- AgCu3Ga2 [P3m1]: DFT (r2SCAN) resistivity from phonons at 300 K (in the basal plane) 7.786 μΩ cm, resistivity from phonons at 300 K (along c) 9.228 μΩ cm, electron-phonon coupling constant λ 0.481, electrons' mean free path at 300 K 10.76 nm